Calculated properties

We ran transition-state theory on optB88-vdW//r2SCAN+rVV10 on the reaction O-H* + Ru(tmm)(CO)3 → O-Ru(CO)3(tmm·H)* (Ru(tmm)(CO)3 = tricarbonyl(trimethylenemethane)ruthenium) at a full inhibitor layer of phenol (bound by phenol + OH* → C6H5O* + H2O; 4.1 per nm²), less one molecule per cell, on amorphous SiO$_2$ surface bearing 4.1 OH groups per nm² (supercell area 1.45 nm², p$_{gas}$ = 10 Pa) (remark: not checked against measurements; from a constrained structure, not a true saddle; one patch of a glass that a learned potential made; the slab has a lower form; with estimated vibrations) and found that its log10 of the rate constant of the reaction from the adsorbed state in s⁻¹ (250 °C) is -5.1. When H2 adsorbed on amorphous HfO2 with 6.7 OH per nm², carrying the product of O-H* + Ru(cymene)(chd) → O-Ru(cymene)(chd·H)* (1.19 nm² cell) is calculated with transition-state theory on HSE06-D3(BJ)//r2SCAN+rVV10 (remark: not checked against measurements; one patch of a glass that a learned potential made), the log10 of the rate constant of molecular desorption in s⁻¹ (150 °C) is 12.8, the log10 of the rate constant of molecular desorption in s⁻¹ (250 °C) is 12.9, the log10 of the rate constant of molecular desorption in s⁻¹ (350 °C) is 13.0 and the log10 of the rate constant of molecular desorption in s⁻¹ (450 °C) is 13.1. When tricarbonyl(trimethylenemethane)ruthenium adsorbed on a full inhibitor layer of 1-octanethiol (bound by OctSH → C8H17S* + ½ H2; 5.6 per nm²), less one molecule per cell, on bare TiN(100) (1.78 nm² cell) is calculated with rev-vdW-DF2//r2SCAN+rVV10 (remark: not checked against measurements; its electronic state is in doubt; the reference layer relaxed to a lower form), the molecular adsorption energy (negative if bound) is -0.39 eV. When the initial uptake of bis(ethylcyclopentadienyl)ruthenium with no inhibitor on pristine Ru(10$\bar{1}$0) against a methylated amorphous SiO$_2$ model of SiOCH bearing 2.8 Si-CH$_3$ and 1.4 OH groups per nm² (precursor partial pressure 10 Pa) is calculated with transition-state theory on r2SCAN+rVV10 (no better than guessing on published processes) (remark: this method missed its lab check on sticking probabilities; first steps on ideal surfaces, not a film's selectivity; one patch of a glass that a learned potential made; the slab may have a lower form; this approach missed its lab check on selectivity; uptake on Ru(10-10) may be too high; uptake on SiOCH may be too high), the log10 of the uptake rate on Ru(10-10) over that on SiOCH (250 °C) is 18.6 and the log10 of the uptake rate on Ru(10-10) over that on SiOCH (350 °C) is 15.6.